Computed values

baddeleyite (ZrO2), (Hf_Zr–Ta_Zr) defect complex, charge 0, spin 1/2, about C1 symmetry, nucleus: Zr with 7 O at 2.05 to 2.29 Å, 3.44 Å from the atom with the most spin
functional: r²SCAN on HSE06 geometries
remark: hardly checked against measurements for such a metal; the isotropic part lacks core polarization; in a test radical the isotropic part was over 25% off the all-electron value
axial ⁹¹Zr hyperfine coupling b (A∥ = a + 2b): 0.68 MHz

Hf1 O4 Zr1 in Pc, No. 7, (C_O–Sr_Hf) defect complex, polar orthorhombic phase, Hf and Zr in alternate (001) planes, charge +1, spin 1/2, on the O site with 2 Hf and 2 Zr at a mean 2.19 Å, about C1 symmetry, nucleus: Zr with 6 O at 2.03 to 2.31 Å and 1 C at 2.28 Å, 2.28 Å from the atom with the most spin
functional: DD-PBE0 on HSE06 geometries
remark: this charge is never the stable one; the isotropic part lacks core polarization
axial ⁹¹Zr hyperfine coupling b (A∥ = a + 2b): -12.2 MHz